First-principles data

When the reaction Mo(cht)(CO)3 → Mo(cht)(CO)2* + CO* (and then CO leaves to the gas; Mo(cht)(CO)3 = tricarbonyl(cycloheptatriene)molybdenum) at a full inhibitor layer of pyridine (bound by pyridine → C5H4N* + ½ H2; 4.5 per nm²), less one molecule per cell, on bare TiN(100) (1.78 nm² cell, gas at 10 Pa) is calculated with transition-state theory on r²SCAN+rVV10 (remark: not checked against measurements; a spectator ligand has slipped on or left its metal; an unconfirmed saddle; with estimated vibrations), the log10 of the back-reaction rate constant in s⁻¹ at 250 °C is 9.2 and the log10 γ (γ = reaction probability per collision) at 250 °C is -18.5.